Q: What does BEEF-vdW give for the (110) facet of Mo3TaTi (Fmm2) (d_slab = 10.4 Å)?
A: The vacuum work function is 4.05 eV.

Q: What does PBEsol give for the (001) surface of NiSiO3 (C2/c) (4.9 Å film)?
A: The vacuum work function is 6.01 eV.

Task: estimate the r2SCAN result for the (11-20) surface of MgHfAs2 (R-3m) (9.5 Å film).
Answer: vacuum work function 4.48 eV

Task: estimate the HSE06 result for the (100) surface of BaAu2InBi (I-4m2) (7.0 Å film).
Answer: vacuum work function 3.66 eV

Q: What does optB88-vdW give for the (010) surface of Ba2Zn2Al (C2/m) (9.9 Å film)?
A: The vacuum work function is 1.60 eV.

Task: estimate the rev-vdW-DF2 result for a sheet of SnAsSe3 (R3m) (2 layers).
Answer: vacuum work function 5.34 eV

Task: estimate the r2SCAN result for the (001) facet of HfY2P3 (I4/mmm) (d_slab = 16.3 Å).
Answer: vacuum work function 2.97 eV

Task: estimate the HSE06 result for the (001) surface of SrCuSn2 (Cmcm) (4.5 Å film).
Answer: vacuum work function 3.84 eV

Q: What does PBEsol give for the (100) surface of LaAuZn2In (I-4m2) (6.5 Å film)?
A: The vacuum work function is 3.65 eV.

Q: What does LDA give for the (010) surface of TiV2C2 (Immm) (6.0 Å film)?
A: The vacuum work function is 4.38 eV.

Task: estimate the r2SCAN result for a (101) film of PtIn2 (about 11 Å thick, with Al for the outermost In).
Answer: vacuum work function 4.47 eV

Q: What does r2SCAN give for the (100) surface of Fr2WOCl5 (I4mm) (10.7 Å film)?
A: The vacuum work function is 4.48 eV.

Q: What does rev-vdW-DF2 give for the (010) facet of PtHfSi (P21/m) (d_slab = 5.8 Å)?
A: The vacuum work function is 4.71 eV.

Task: estimate the HSEsol result for a (100)-oriented film of InScSr (thickness ≈ 7 Å, indices referred to the ordered cell, Mg substituted for the outermost In).
Answer: vacuum work function 2.93 eV

Task: estimate the PBEsol result for the (010) facet of NiNbTa (Fddd) (d_slab = 8.4 Å).
Answer: vacuum work function 4.34 eV

Q: What does r2SCAN give for the (010) facet of RhScGe (Pnma) (d_slab = 8.2 Å)?
A: The vacuum work function is 4.08 eV.

Task: estimate the WC result for the (0001) facet of Sn3Pd2 (P63/mmc) (d_slab = 6.5 Å).
Answer: vacuum work function 3.96 eV

Q: What does r2SCAN give for the (100) facet of SnAu9 (C2/m) (d_slab = 14.0 Å)?
A: The vacuum work function is 4.99 eV.

Task: estimate the WC result for the (10-10) facet of Al3AuRh2Zr3 (P-62m) (d_slab = 12.5 Å).
Answer: vacuum work function 3.56 eV

Task: estimate the MGGAC result for a (101)-oriented film of Ag2RhMg3 (thickness ≈ 9 Å, indices referred to the ordered cell, Au substituted for the outermost Ag).
Answer: vacuum work function 3.99 eV

Q: What does MVS give for the (101) surface of TiBi2 (I4/mcm) (4.5 Å film)?
A: The vacuum work function is 4.17 eV.

Q: What does HSE06 give for the (11-20) facet of Cu3Ag2Pt (R3m) (d_slab = 4.1 Å)?
A: The vacuum work function is 4.40 eV.

Task: estimate the HSE06 result for the (100) facet of CuPd2Fe (I4/mmm) (d_slab = 9.7 Å).
Answer: vacuum work function 4.60 eV

Q: What does r2SCAN give for the (010) facet of Al2Ni2Ru3Ti3 (Amm2) (d_slab = 6.2 Å)?
A: The vacuum work function is 4.57 eV.

Task: estimate the r2SCAN result for the (10-10) facet of ZnZr6Sb2 (P-62m) (d_slab = 19.8 Å).
Answer: vacuum work function 3.65 eV

Q: What does r2SCAN give for the (11-20) facet of NbTa2SiC4 (P3m1) (d_slab = 8.2 Å)?
A: The vacuum work function is 4.08 eV.

Task: estimate the LDA result for the (100) surface of HfTi2N2 (Immm) (9.3 Å film).
Answer: vacuum work function 3.07 eV

Q: What does r2SCAN give for the (110) facet of Ni4TiMg3 (P4/mmm) (d_slab = 6.3 Å)?
A: The vacuum work function is 4.14 eV.

Q: What does LDA give for a (100)-oriented film of NiCo2W (~9 Å slab cut parallel to the {110} planes of the tetragonal parent structure)?
A: The vacuum work function is 4.67 eV.

Q: What does r2SCAN give for the (001) facet of Ni2TiHf2 (Immm) (d_slab = 8.4 Å)?
A: The vacuum work function is 3.26 eV.

Task: estimate the N12 result for a (001)-oriented film of In2Hf (thickness ≈ 13 Å).
Answer: vacuum work function 3.62 eV

Q: What does PBEsol give for the (010) facet of Sn2SiGe2 (C2/m) (d_slab = 7.6 Å)?
A: The vacuum work function is 4.34 eV.